Calculated properties

crystal & system & method & remark & quadrupole coupling C_Q of ¹⁷O [MHz] & field-gradient asymmetry η \\
\hline
low-density a-InGaZnO4 model with ρ = 5.53 g·cm⁻³ & O atom (bonded to 3 In; 3.33 Å from the defect) at interstitial H (charge +1; as a hydroxyl; nearest metals Ga at 2.3 Å, Ga at 2.3 Å, Zn at 2.5 Å, In at 2.9 Å and In at 3.0 Å) & r²SCAN & such values missed their lab check; a learned potential made the glass; includes a lasting rearrangement of the glass & 4.30 & 0.39 \\